Calculated properties

Within M05-2X, triclinic BaB2SiS6 [P1, No. 1] is found to have a theoretical bandgap of 6.1 eV.

monoclinic Ta2NbCN2 [Pm, No. 6] (+4.5% shear strain between [100] and [010]) was studied in HSE06, where its theoretical bandgap equals 0.0 eV.

Within WC, layered LiRhO2 [R-3m, No. 166] is found to have a theoretical bandgap of 1.3 eV.

Within SCAN, rhombohedral ScAs3S6 [R3m, No. 160] is found to have a theoretical bandgap of 1.0 eV.